HfTa4N3 (R-3m), partner: GaN(10-10) by r²SCAN with HSE06's edges → r2SCAN electron SBH in contact with GaN(10−10) using band edges from HSE06 1.44 eV, hole Schottky barrier at the interface with GaN(10−10) from r2SCAN using HSE06 band edges 1.76 eV
Sc4ZnN3 (P63/mmc, no. 194) by r²SCAN with HSE06's edges → r2SCAN electron SBH in contact with GaN(10−10) using band edges from HSE06 0.73 eV, hole Schottky barrier at the interface with GaN(10−10) from r2SCAN using HSE06 band edges 2.47 eV
Ni4Zn2Si (P4/mmm), partner: GaN(10-10), face: (1 1 1) by r²SCAN with HSE06's edges → r2SCAN electron SBH in contact with GaN(10−10) using band edges from HSE06 1.56 eV, hole Schottky barrier at the interface with GaN(10−10) from r2SCAN using HSE06 band edges 1.64 eV